Simulation summary

F on O's site next to a vacancy of Si in HfSiO4 (I41/amd) was studied in HSE06 (remark: the host may rearrange around F_O–v_Si(+2); a lower state of F_O–v_Si(+2) may be missing; F_O–v_Si(+1) can rearrange into a lower defect; the host may rearrange around F_O–v_Si(+1); F_O–v_Si can rearrange into a lower defect), where its transition level above valence band (+2/+1) equals 1.30 eV and its transition level below conduction band (+2/+1) equals 5.94 eV.

Within r²SCAN with HSE06 band edges, a missing Si atom (VSi) in 27R-silicon carbide (R3m, #160) (Wyck. 3a, frac. coords. 0 0 0.44) is found to have a zero phonon line (electron capture at charge +2) of 1.59 eV, a relaxation energy (electron capture at charge +2) of 0.33 eV, a mean phonon energy (electron capture at charge +2) of 94 meV, a lower bound on the Huang Rhys factor (electron capture at charge +2) of 3.6, a classical barrier to nonradiative capture (electron capture at charge +2) of 1.17 eV and an emission peak if radiative (electron capture at charge +2) of 1.25 eV.

A (0 1 0)-oriented surface of lanthanum tantalate (LaTaO4) (Cmc21, #36) (terminated by O over La, from the bulk band edges) was studied in r²SCAN, where its electron affinity equals 2.57 eV.

The (100) surface of Sr2AlSbO6 (Fm-3m) (ending in AlSbO4 over Sr2O2, from the bulk band edges) was studied in HSE06, where its ionization energy equals 6.78 eV.

Within r²SCAN with HSE06 band edges, the O self-interstitial (O(i)) in LuBi3O6 (R-3, #148) (remark: further charges may be stable) is found to have a transition level above valence band (0/-2) of 1.17 eV and a transition level below conduction band (0/-2) of 2.29 eV.

A randomly mixed alloy of (LuxBi1−x)2Sn2O7 (x = 0.75) (Fd-3m, #227) was studied in r²SCAN, where its mixing energy equals -0.4 meV/atom, its interaction parameter equals -0.013 eV per shared site, its density equals 8.49 g/cm³ and its volume above Vegard's law equals 0.2 %.

La3Ti2O7 (I4/mmm, #139) was studied in r²SCAN, where its energy of formation equals -3.40 eV/atom.

A Li dopant on a Ga site neighboring a Ca dopant on a Ga site (LiGa–CaGa) in hexagonal gallium nitride was studied in r²SCAN, where its lowest energy found relative to the nearest pair (charge -3, 4.5 Å apart) equals -0.37 eV.

Within HSE06, antisite erbium on the copper sublattice in orthorhombic ErCuS2 (Pnma) (remark: 4f levels left out) is found to have a transition level above valence band (+2/+1) of 2.03 eV, a transition level below conduction band (+2/+1) of 0.63 eV, a transition level above valence band (+1/0) of 2.29 eV, a transition level below conduction band (+1/0) of 0.37 eV, a transition level above valence band (0/-1) of 2.61 eV and a transition level below conduction band (0/-1) of 0.05 eV.

Within r²SCAN, a full-Heusler Ni2HfSn(1 0 0) slab (Fm-3m, #225) (terminated by HfSn over 2 Ni and, on the other side, terminated by 2 Ni over HfSn) is found to have a mean surface energy of 2.00 J/m² and a mean tensile surface stress averaged over directions of 2.0 N/m.

A Tb dopant on a Na site (TbNa) in KNaS (Pnma, #62) was studied in DD-RSH-CAM (remark: further charges may be stable; 4f levels left out), where its transition level above valence band (+2/+1) equals 4.05 eV and its transition level below conduction band (+2/+1) equals 0.83 eV.

a SrPdSnGe2(0 0 1) slab (I4mm, #107) (terminated by Pd over 2 Ge) was studied in r²SCAN, where its work function equals 4.68 eV.

Within r²SCAN, the interchange of one Ti atom and one V atom in Ti7VN8 (Fm-3m, #225) (charge: 0) is found to have an energy to exchange two nearby atoms of 0.05 eV.

Within r²SCAN+rVV10, BiScBr6 (C2, #5) is found to have a layer thickness between outermost nuclei of 3.14 Å, a layer spacing in the crystal of 6.30 Å and a shortest contact between layers of 3.81 Å.

a Ca3Ti2O7(0 0 1) slab (I4/mmm, #139) (terminated by CaO over TiO2, from the bulk band edges) was studied in HSE06, where its electron affinity equals 1.96 eV.

An Y dopant on a Th site (YTh) in SrThBr6 (Pmma, #51) was studied in r²SCAN+rVV10 with HSE06 band edges (remark: further charges may be stable), where its zero phonon line (electron capture at charge 0) equals 2.91 eV, its relaxation energy (electron capture at charge 0) equals 1.05 eV, its mean phonon energy (electron capture at charge 0) equals 17 meV, its lower bound on the Huang Rhys factor (electron capture at charge 0) equals 60.1, its classical barrier to nonradiative capture (electron capture at charge 0) equals 0.83 eV and its emission peak if radiative (electron capture at charge 0) equals 1.87 eV.

an Y4N2Te2Se(0 0 1) slab (C2/m, #12) (terminated by Te over Y, from the bulk band edges) was studied in r²SCAN, where its electron affinity equals 4.77 eV.

A neutral missing P atom (VP) in ZrP2S7 (Fddd, #70) (P-rich limit) was studied in r²SCAN+rVV10, where its unrelaxed formation energy equals 6.57 eV and its change of net moment equals 1 μB.

A neutral missing Si atom (VSi) in SiAsSe3 (R-3, #148) (Si-rich limit) was studied in r²SCAN+rVV10, where its defect formation energy equals 1.21 eV.

Within r²SCAN with HSE06 band edges, a missing Cu atom (VCu) in silver copper sulfide (AgCuS) (Pnma, #62) (growth conditions most conducive to defect formation) is found to have a formation energy with Fermi level in mid gap of 0.05 eV.

Interstitial Ga in InGa7N8 (Cm) (in equilibrium with the phases into which the crystal would decompose) was studied in r²SCAN with HSE06 band edges, where its formation energy with Fermi level at valence band top (charge +3) equals 1.50 eV and its formation energy with Fermi level at valence band top (charge +2) equals 3.60 eV.

Within r²SCAN, the (10-10) surface of NaBeAs (P63/mmc) (ending in Be (out of BeAs) over As (out of BeAs) and 2 Na) is found to have an outer atoms move out from slab middle (Be) of -0.35 Å.

Within HSE06, a BaAl2O(BO3)2(10-14) slab (R32, #155) (terminated by AlO over O, from the bulk band edges) is found to have an ionization energy of 7.29 eV.

Ti2VSe6 (C2/m, #12) was studied in r²SCAN+rVV10, where its energy of formation equals -1.14 eV/atom.